{"compound": "monoclinic As3 H1 Si5", "space_group": "C2/m", "method": "the Wannier-Mott model (on r2SCAN's masses and permittivity)", "remark": "by the Wannier-Mott model", "computed excitonic binding energy entering the optical bandgap [eV]": 0.04}
{"compound": "I6BrCl", "space_group": "P1", "method": "the Wannier-Mott model (on r2SCAN's masses and permittivity)", "remark": "by the Wannier-Mott model", "computed excitonic binding energy entering the optical bandgap [eV]": 0.16}
{"compound": "Ba3SbI3", "space_group": "Pm-3m", "method": "the Wannier-Mott model (on r2SCAN's masses and permittivity)", "remark": "by the Wannier-Mott model", "computed excitonic binding energy entering the optical bandgap [eV]": 0.09}
{"compound": "tetragonal Mg1 S2 Zn1", "space_group": "I-42d", "method": "the Wannier-Mott model (on r2SCAN's masses and permittivity)", "computed excitonic binding energy entering the optical bandgap [eV]": 0.11}
{"compound": "cubic CsSnBr3", "space_group": "Pm-3m", "method": "the Wannier-Mott model (on r2SCAN's masses and permittivity)", "computed excitonic binding energy entering the optical bandgap [eV]": 0.01}
{"compound": "Th3O4S2", "space_group": "I4/mmm", "method": "the Wannier-Mott model (on r2SCAN's masses and permittivity)", "remark": "by the Wannier-Mott model", "computed excitonic binding energy entering the optical bandgap [eV]": 0.11}
{"compound": "trigonal Ba1 Na2 Se2", "space_group": "P-3m1", "method": "the Wannier-Mott model (on r2SCAN's masses and permittivity)", "remark": "by the Wannier-Mott model", "computed excitonic binding energy entering the optical bandgap [eV]": 0.16}
{"compound": "trigonal As1 Ba1 H1 Mg1", "space_group": "P3m1", "method": "the Wannier-Mott model (on r2SCAN's masses and permittivity)", "computed excitonic binding energy entering the optical bandgap [eV]": 0.07}
{"compound": "tetragonal Ag1 Br6 In1 Rb2", "space_group": "I4/m", "method": "the Wannier-Mott model (on r2SCAN's masses and permittivity)", "computed excitonic binding energy entering the optical bandgap [eV]": 0.20}
{"compound": "orthorhombic Co1 P1 S1", "space_group": "Pca21", "method": "the Wannier-Mott model (on r2SCAN's masses and permittivity)", "computed excitonic binding energy entering the optical bandgap [eV]": 0.03}
{"compound": "tetragonal As1 Ca1 Rb1", "space_group": "P4/nmm", "method": "the Wannier-Mott model (on r2SCAN's masses and permittivity)", "computed excitonic binding energy entering the optical bandgap [eV]": 0.11}
{"compound": "orthorhombic Ca2 Mg1 P2", "space_group": "Pnma", "method": "the Wannier-Mott model (on r2SCAN's masses and permittivity)", "computed excitonic binding energy entering the optical bandgap [eV]": 0.06}
{"compound": "alpha-TiNBr", "space_group": "Pmmn", "method": "the Wannier-Mott model (on r2SCAN's masses and permittivity)", "computed excitonic binding energy entering the optical bandgap [eV]": 0.06}